{"formula": "magnesium cadmium zinc sulfide (MgCd2Zn2S5)", "sg": "R3m, no. 160", "case": "substitutional phosphorus on the sulfur site (site 2 of 5), 1 in 20", "xc": "r²SCAN", "substitution energy [eV]": 3.5}
{"formula": "C2As2Te", "sg": "P-3m1, no. 164", "case": "substitutional selenium on the tellurium site, 1 in 7", "xc": "LDA", "remark": "doubtful: it includes the strain energy of another functional's geometry", "substitution energy [eV]": -0.3}
{"formula": "hafnium zirconium oxide (HfZr3O8)", "sg": "Pmm2, no. 25", "case": "substitutional yttrium on the zirconium site (site 2 of 2), 1 in 6", "xc": "r²SCAN", "substitution energy [eV]": 2.5}
{"formula": "K2TaNbO6", "sg": "P4/mmm", "case": "Mo substituting for Ta, 1 in 4", "xc": "PW91", "remark": "doubtful: it includes the strain energy of another functional's geometry", "substitution energy [eV]": 3.5}
{"formula": "t-hafnium dioxide", "case": "substitutional yttrium on the hafnium site, under +0.75% of biaxial strain in the (001) plane, 1 in 8", "xc": "MACE-MPA-0 (machine-learned potential)", "substitution energy [eV]": 2.0}
{"formula": "WMoS2Te2", "sg": "P-6m2, no. 187", "case": "substitutional chromium on the molybdenum site, under -1.6% of biaxial strain in the (0001) plane (on the ordered crystal's own axes), 1 in 4", "xc": "r2SCAN+rVV10", "substitution energy [eV]": 1.1}
{"formula": "PdNi intermetallic", "sg": "R-3m, no. 166", "case": "substitutional cobalt on the nickel site, 1 in 16", "xc": "PET-OMat-S (machine-learned potential)", "substitution energy [eV]": 0.1}
{"formula": "LiAsSe2", "sg": "C2/m, no. 12", "case": "substitutional silicon on the arsenic site, 1 in 8", "xc": "r²SCAN", "substitution energy [eV]": 0.2}
{"formula": "cobalt palladium silicide (Co3PdSi4)", "sg": "R3, no. 146", "case": "substitutional gallium on the cobalt site, 1 in 12", "xc": "PBEsol", "substitution energy [eV]": 3.3}
{"formula": "zinc-blende cadmium(II) selenide", "sg": "F-43m, no. 216", "case": "substitutional tellurium on the selenium site, 1 in 16", "xc": "PBE+D3(BJ)", "remark": "doubtful: it includes the strain energy of another functional's geometry", "substitution energy [eV]": 0.5}
{"formula": "titanium oxide (Ti4O5)", "sg": "I4/m, no. 87", "case": "substitutional fluorine on the oxygen site (5-fold site), 1 in 20", "xc": "r2SCAN+D3(BJ)-ATM", "remark": "doubtful: it includes the strain energy of another functional's geometry", "substitution energy [eV]": 1.4}
{"formula": "α-GeTe", "sg": "R3m", "case": "I substituting for Te, 1 in 16", "xc": "r²SCAN", "remark": "doubtful: it includes the strain energy of another functional's geometry", "substitution energy [eV]": 0.8}
{"formula": "WMoS3Te", "sg": "P3m1, no. 156", "case": "substitutional phosphorus on the sulfur site (site 2 of 3), under +3% of biaxial strain in the (0001) plane (on the ordered crystal's own axes), 1 in 12", "xc": "PET-OMAD-S (machine-learned potential)", "remark": "doubtful: it includes the strain energy of another functional's geometry", "substitution energy [eV]": 1.2}
{"formula": "titanium nickel silicide (TiNiSi2)", "sg": "Pmmm, no. 47", "case": "substitutional niobium on the titanium site, 1 in 8", "xc": "r²SCAN", "remark": "doubtful: it includes the strain energy of another functional's geometry", "substitution energy [eV]": 0.6}
{"formula": "Heusler TiAlRu2", "sg": "Fm-3m", "case": "Ag substituting for Ru, 1 in 16", "xc": "PBEsol", "substitution energy [eV]": 0.5}
{"formula": "TiCuAl4 intermetallic", "sg": "I4/mmm, no. 139", "case": "substitutional lead on the aluminum site, 1 in 16", "xc": "PBE", "remark": "doubtful: it includes the strain energy of another functional's geometry", "substitution energy [eV]": 0.0}
{"formula": "KMgP", "sg": "Cmme", "case": "Ca substituting for K, under -4.5% of biaxial strain in the (110) plane (on the ordered crystal's own axes), 1 in 8", "xc": "SevenNet-l3i5+D3(BJ) (machine-learned potential)", "substitution energy [eV]": -0.5}
{"formula": "CuAlGeSe4", "sg": "I-4, no. 82", "case": "substitutional mercury on the aluminum site, 1 in 5", "xc": "PBEsol", "substitution energy [eV]": 2.1}
{"formula": "gallium aluminum arsenide (GaAlAs2)", "sg": "Cm, no. 8", "case": "substitutional zinc on the gallium site (site 2 of 2), 1 in 9", "xc": "PET-MAD-S 1.6 (machine-learned potential)", "substitution energy [eV]": 0.5}
{"formula": "In2Al3P4As", "sg": "Cm, no. 8", "case": "substitutional hafnium on the indium site, 1 in 6", "xc": "revPBE", "remark": "doubtful: it includes the strain energy of another functional's geometry", "substitution energy [eV]": 0.4}
{"formula": "GaBAs2", "sg": "R3m, no. 160", "case": "substitutional silicon on the gallium site, 1 in 7", "xc": "PBEsol", "substitution energy [eV]": 0.8}
{"formula": "zinc indium aluminum oxide (Zn3InAlO6)", "sg": "R3m, no. 160", "case": "substitutional thallium on the zinc site (site 1 of 3), 1 in 12", "xc": "r²SCAN", "substitution energy [eV]": 3.0}
{"formula": "Cd2SeTe", "sg": "P3m1, no. 156", "case": "substitutional phosphorus on the tellurium site, 1 in 9", "xc": "r²SCAN", "remark": "doubtful: it includes the strain energy of another functional's geometry", "substitution energy [eV]": 1.6}
{"formula": "KLiTaNbO6", "sg": "R3, no. 146", "case": "substitutional strontium on the potassium site, 1 in 4", "xc": "PBEsol", "remark": "doubtful", "substitution energy [eV]": -2.0}